DFT results

1. cleavage of the Ni(CO)2(OH2)–CO bond in gas-phase Ni(CO)3(OH2): B2GP-PLYP-D3(BJ)//ωB97X-D3(BJ) (remark: not checked against measurements) bond dissociation energy at 0 K 1.36 eV
2. SiCl2F on the Si-terminated (111) surface of CoSi2: r2SCAN+rVV10//rev-vdW-DF2 (remark: the same calculation in rev-vdW-DF2 missed its lab check) formation energy with HF(g), SiH4(g), HCl(g) and H2(g) as reference species -4.15 eV
3. zincblende aluminum antimonide, interstitial B atom (B_{i}): r2SCAN+rVV10 with HSE06 band edges (remark: a lower state may be missing) lowest stable charge state q -1 e
4. wurtzite Zn0.67Mg0.33O with Be on 16.7% of the cation sites, stress-free, one quasi-random Zn24Mg16Be8O48 cell, lowest unconstrained path found for polarization reversal in 48 formula units: HSE06 on r2SCAN+rVV10 geometries computed energy gap (at the transition state) 3.85 eV